First-principles data

[transition-state theory on ωB97M-V//r2SCAN+rVV10] amorphous SiO2 with 4.1 OH/nm², tris(acetylacetonato)iridium adsorbed on a full inhibitor layer of (dimethylamino)trimethylsilane (bound by SiMe3(NMe2) + H* → SiC3H9* + C2H7N; 2.8 per nm²), less one molecule per cell,, 1.45 nm² surface unit cell, gas-phase pressure of 10 Pa (remark: not checked against measurements; one patch of a glass that a learned potential made; the slab has a lower form; with estimated vibrations): log10 θ_mol,eq (fractional, non-reactive) at 250 °C = -7.0